Simulation summary

r2SCAN+rVV10 on rescaled rev-vdW-DF2 geometries predicts that I in place of one N atom 4.3 Å below the TiN(100) surface (remark: the same calculation in rev-vdW-DF2 missed its lab check on pure metals; run without spin, though it may be magnetic) has a substitution energy (I taken from gaseous HI minus ½ H2, N returned to gaseous NH3 minus 3/2 H2) of 10.98 eV. r2SCAN+rVV10 on rescaled rev-vdW-DF2 geometries gives S in place of one Ni atom 2.1 Å below the Al/Ni-terminated NiAl(110) surface (remark: the same calculation in rev-vdW-DF2 missed its lab check on pure metals) a substitution energy E_sub with μ_S = E(H2S) − E(H2) in the gas phase and μ_Ni from FM bulk Ni of 2.16 eV and a segregation energy E_seg with respect to the same type of site at a depth of 4.2 Å (negative if this site is favoured) of -0.65 eV.